{"compound": "MoNb", "space_group": "Fd-3m", "method": "PBEsol+DMFT", "maximum long-time d-shell magnetic moment in the paramagnetic phase [μ_B]": 0.024, "largest instantaneous d-shell moment m_inst [μ_B]": 1.765, "QP mass enhancement": 1.094}